Task: estimate the r²SCAN+rVV10 result for a t-ZrO2 (100) slab in vacuum (P42/nmc, 16 cation layers) (indices based on a 3.6 × 3.6 × 5.2 Å unit cell, bare surfaces) (remark: not checked against measurements).
Answer: out-of-plane distance between metal-ion layers 1 and 2, numbered from each free surface and averaged over the two 1.209 Å, out-of-plane distance between metal-ion layers 2 and 3, numbered from each free surface and averaged over the two 2.369 Å, out-of-plane distance between metal-ion layers 3 and 4, numbered from each free surface and averaged over the two 1.492 Å, out-of-plane distance between metal-ion layers 4 and 5, numbered from each free surface and averaged over the two 2.021 Å, out-of-plane distance between metal-ion layers 5 and 6, numbered from each free surface and averaged over the two 1.664 Å and out-of-plane distance between metal-ion layers 6 and 7, numbered from each free surface and averaged over the two 1.890 Å

Q: What does r²SCAN+rVV10 give for an unsupported (110) slab of rutile TiO2 (space group P42/mnm) containing 6 cation layers (2-by-1 cell, both faces clean) (remark: not checked against measurements)?
A: The out-of-plane distance between metal-ion layers 1 and 2, numbered from each free surface and averaged over the two is 3.251 Å, the out-of-plane distance between metal-ion layers 2 and 3, numbered from each free surface and averaged over the two is 3.322 Å and the out-of-plane distance between metal-ion layers 3 and 4, numbered from each free surface and averaged over the two is 3.233 Å.

Q: What does r²SCAN+rVV10 give for an unsupported (001) nanosheet comprising 8 cationic layers of orthorhombic Pca21-Hf0.5Zr0.5O2 (P_s along c, interleaved Hf and Zr atomic layers, each surface carrying 2 H2O and the positive one donating 1 H⁺ to the negative one, counts per 26 Å² cell) (remark: not checked against measurements)?
A: The cation-plane spacing d(1–2), numbered inwards from the face at the positive end of the polarisation is 2.524 Å, the cation-plane spacing d(2–3), numbered inwards from the face at the positive end of the polarisation is 2.518 Å, the cation-plane spacing d(3–4), numbered inwards from the face at the positive end of the polarisation is 2.527 Å, the cation-plane spacing d(4–5), numbered inwards from the face at the positive end of the polarisation is 2.528 Å, the cation-plane spacing d(5–6), numbered inwards from the face at the positive end of the polarisation is 2.527 Å and the cation-plane spacing d(6–7), numbered inwards from the face at the positive end of the polarisation is 2.535 Å.

Task: estimate the r²SCAN+rVV10 result for a free-standing (211) film of 5 cation layers cut from antipolar orthorhombic (Pbca) HfO2 (indexed on a 10.0 × 5.2 × 5.0 Å cell, at -1.5% biaxial strain, bare) (remark: not checked against measurements).
Answer: out-of-plane distance between metal-ion layers 1 and 2, numbered from each free surface and averaged over the two 2.982 Å and out-of-plane distance between metal-ion layers 2 and 3, numbered from each free surface and averaged over the two 2.975 Å

Task: estimate the r²SCAN+rVV10 result for a free-standing (001) film of 8 cation layers cut from β (C2/m) Ga2O3 (indexed on a 12.2 × 3.0 × 5.8 Å cell, bare) (remark: not checked against measurements).
Answer: out-of-plane distance between metal-ion layers 1 and 2, numbered from each free surface and averaged over the two 2.755 Å, out-of-plane distance between metal-ion layers 2 and 3, numbered from each free surface and averaged over the two 2.989 Å, out-of-plane distance between metal-ion layers 3 and 4, numbered from each free surface and averaged over the two 2.711 Å and out-of-plane distance between metal-ion layers 4 and 5, numbered from each free surface and averaged over the two 2.931 Å

Task: estimate the r²SCAN+rVV10 result for a free-standing (-201) film of 8 cation layers cut from θ (C2/m) Al2O3 (indexed on a 11.8 × 2.9 × 5.6 Å cell, bare) (remark: not checked against measurements).
Answer: out-of-plane distance between metal-ion layers 1 and 2, numbered from each free surface and averaged over the two 1.592 Å, out-of-plane distance between metal-ion layers 2 and 3, numbered from each free surface and averaged over the two 2.794 Å, out-of-plane distance between metal-ion layers 3 and 4, numbered from each free surface and averaged over the two 1.728 Å and out-of-plane distance between metal-ion layers 4 and 5, numbered from each free surface and averaged over the two 2.788 Å

Task: estimate the r²SCAN+rVV10 result for a free-standing (101) film of 6 cation layers cut from rutile (P42/mnm) GeO2 (2×1 cell, with 2 H2O taken up on each face per 46 Å² cell) (remark: not checked against measurements).
Answer: out-of-plane distance between metal-ion layers 1 and 2, numbered from each free surface and averaged over the two 2.392 Å, out-of-plane distance between metal-ion layers 2 and 3, numbered from each free surface and averaged over the two 2.415 Å and out-of-plane distance between metal-ion layers 3 and 4, numbered from each free surface and averaged over the two 2.404 Å

Q: What does r²SCAN+rVV10 give for a (10-10) slab in vacuum with 6 cation layers cleaved from bulk wurtzite AlN (space group P6_3mc) (2×1 surface unit cell, area 31 Å², NH3 adsorbed on both sides, 2 on each) (remark: not checked against measurements)?
A: The out-of-plane distance between metal-ion layers 1 and 2, numbered from each free surface and averaged over the two is 2.697 Å, the out-of-plane distance between metal-ion layers 2 and 3, numbered from each free surface and averaged over the two is 2.688 Å and the out-of-plane distance between metal-ion layers 3 and 4, numbered from each free surface and averaged over the two is 2.687 Å.